Within PET-MAD-S 1.6 (machine-learned potential), ordered Nb0.5Ta0.5N in P-6m2, no. 187 (P-6m2 ordering, 62% unlike pairs) is found to have an energy difference ΔE with respect to the P-6m2 arrangement having 25% dissimilar-atom pairs of -2.565 meV atom⁻¹.